{"formula": "BaAg10Ga2", "sg": "Fmmm", "xc": "r²SCAN", "ε2 at 3 eV excluding the intraband (Drude) term": 4.9, "ε2 at 5 eV excluding the intraband (Drude) term": 4.6}